Computed values

ReS4Zr (space group P-6m2), +0.5% biaxial strain in the (0001) plane; PBE+D3(BJ); unit-cell parameter a 3.396 Å; unit-cell parameter c 11.75 Å; ρ 5.742 g/cm3; mean distance to the closest neighbouring atom 2.480 Å; d_min(Zr–first shell) 2.539 Å; largest Zr–ligand distance in the first coordination shell 2.539 Å